Calculated properties

compound, system, method, remark, solution energy (against a free Ir atom) [eV]
an extra Ir atom in borophosphosilicate glass with three B and two P to 14 Si, "charge +3, Fermi level at mid-gap, mean over cells' lowest sites", HSE06 on r2SCAN geometries, not checked against measurements; the glass is a bond-switching model, 2.90